Simulation summary

GGA-PBEsol run on monoclinic SnPb4S2Te3 (C2/m), S_{Te}^{0} center (site 1 of 2), 30-site supercell finished: mean outward shift of the defect site's first shell of neighbours = -0.175 Å, largest shift of a host atom = 0.189 Å
GGA-PBE run on rocksalt titanium carbide (001) surface (Fm-3m), d_slab = 8.7 Å finished: density of states within about 0.2 eV of the Fermi level = 0.163 states/eV per atom
GGA-PBEsol run on orthorhombic In3PSb2 (010) surface (Imm2), d_slab = 20.1 Å finished: mean distance to the nearest neighbour = 2.642 Å, distance between the film's outermost nuclei = 18.38 Å, shortest distance between two atoms = 2.526 Å
GGA-PBEsol run on tetragonal zinc selenide (I-4m2), H_{i}^{0} center, in-plane strain: +1.2% biaxial, plane: (001), cell size: 32 atoms, μ_Se at the Se-rich limit finished: defect formation energy = 2.10 eV
GGA-PBE run on tetragonal MnNbN (110) surface (I4_1md), d_slab = 7.4 Å finished: surface energy = 1.94 J/m²
HSE run on trigonal GaIn2PAs2 (11-20) surface (P3m1), d_slab = 4.2 Å finished: electron affinity = 3.37 eV
SevenNet-0 (machine-learned potential) run on BaSrCuO3 (Imm2), (010) surface, 6.0 Å film finished: surface energy = 0.75 J/m²
HSEsol run on monoclinic Sn2HfN4 (P2_1/m) finished: theoretical band gap = 2.00 eV